Calculated properties

Q: What does r2SCAN meta-GGA give for NaSmS2 (space group #166)?
A: The cell volume per atom is 23.7 Å^3/atom.